First-principles data

| crystal | space group | case | theory | energy change on hydrolysis to give AsH3 [eV per H₂O] |
|---|---|---|---|---|
| Ga2Sr3As4 | C2/c | anion: As | r²SCAN+rVV10 | -0.79 |